First-principles data

Calculations on tetragonal Ti₂ZnSn [P4/mmm, #123] with HSE yield an E_f of -0.3 eV atom⁻¹. With HSE, we obtain for tetragonal Mg₃Sc₄Ru [P4/mmm, #123] (remark: doubtful: it includes the strain energy of another functional's geometry) an E_f of -0.3 eV atom⁻¹. Calculations on orthorhombic In₂Al₂NP₃ [Pmm2, #25] ([010] axis strained by +3%, remaining dimensions unchanged) with HSE (remark: without LO-TO splitting) yield a highest optical phonon frequency at Γ of 620 cm⁻¹. With r2SCAN+SOC, we obtain for tetragonal CsKNaLuF₆ [I4̄, #82] an E_f of -3.6 eV atom⁻¹. Calculations on tetragonal InGaAlBAs₄ [I4̄, #82] with r²SCAN yield a cell volume per atom of 21 A^3/atom. With rVV10, we obtain for monoclinic In₂TeS₄ [C2/m, #12] ((001) plane strained biaxially by -2.25%, remaining dimensions unchanged) a lowest zone-center optical phonon frequency (negative if imaginary) of 29.61 cm⁻¹. Calculations on monoclinic Al₂BiAsTe₄ [P2/m, #10] with GGA-PBEsol yield an E_f of -0.1 eV atom⁻¹. With r²SCAN, we obtain for monoclinic Hg₂Zn₂STe₃ [Pm, #6] (P = 2 GPa) a longest center-to-vertex distance in the S coordination polyhedron of 2.559 Å and a ΔV/V0 of -3.880 %.